Calculated properties

MgCu2SiTe4 (Pmn21) was studied in MACE-MPA-0 (machine-learned potential), where its elastic Debye temperature equals 200.8 K.
Within GGA-PBEsol, monoclinic Zn2Sn2GeO8 (No. 12) is found to have an elastic Debye temperature of 311.3 K.
Within PET-OMAD-S+D3(BJ) (machine-learned potential), orthorhombic Ca2MgAsBi (No. 36) is found to have an elastic Debye temperature of 262.8 K.
monoclinic AgZnHgGaS2Se2 (No. 8) was studied in r²SCAN, where its elastic Debye temperature equals 208.2 K.
Within PET-OMat-S (machine-learned potential), orthorhombic B2Al3N5 (No. 44) is found to have an elastic Debye temperature of 1103 K.
Within GGA-PBEsol, monoclinic CuIn2Sb2 (No. 14) is found to have an elastic Debye temperature of 174.7 K.
Within MACE-MPA-0 (machine-learned potential), hexagonal Zr3PdPtNiAl3 (No. 174) is found to have an elastic Debye temperature of 300.2 K.
Within GGA-PBEsol, cubic BaSrCoVO6 (No. 216) is found to have an elastic Debye temperature of 599.3 K.